Computed values

compound  symmetry  case  method  remark  result
CdNSe3  C2/m  -  PBE+D3(BJ)  -  density 5.577 g cm⁻³; mean nearest-neighbor separation 2.064 angstrom; lattice constant a 6.150 angstrom; cell length b 10.64 angstrom; c lattice constant 7.011 angstrom; ∠(a, c) of the conventional cell 109.4 °
AlInO3  R3c  at 15 GPa  LDA  -  electron effective mass m* 0.32 m₀
ZrSiSe  P4/nmm  -  PBEsol  doubtful  longitudinal sound speed in the polycrystalline material 6.171 km s⁻¹; transverse sound velocity vt of the polycrystalline aggregate 3.692 km s⁻¹; Debye temperature ΘD from the average sound velocity 464.3 K
Ca2In  Pnma  biaxially strained by -1% in the (001) plane  PBEsol  -  d_max from Ca to its first coordination shell 3.842 angstrom; strain perpendicular to the (001) plane 0.598 %
ZrSi5N8  F-43m  -  PBEsol  -  density 4.431 g cm⁻³; mean nearest-neighbor separation 1.860 angstrom; lattice constant a 8.017 angstrom; mean bond length between the Zr site and its 4 nearest neighbours 1.976 angstrom
InBNP  P3m1  -  PBEsol  -  lattice constant a 3.340 angstrom; c lattice constant 5.676 angstrom; density 5.167 g cm⁻³; mean nearest-neighbor separation 1.815 angstrom
gamma-molybdenum monocarbide  P-6m2  +0.5% uniaxial deformation along [0001]  PBE  -  cell volume per atom 10.4 Å3/atom
InAl2AsSb2  Cm  -  LDA  -  reciprocal of the direction-averaged inverse hole effective mass 0.135 m₀; GH 31.00 GPa; modulus of elasticity (Hill average) 78.82 GPa; ν (Hill average) 0.271; HV (empirical estimate) 4.682 GPa